Simulation summary

Pt₃AuAl₈ (Pm3̄m, cubic); RPA@r²SCAN; ΔH_mix relative to AuAl₂ (Fm3̄m) and PtAl₂ (Fm3̄m) -10.97 meV/atom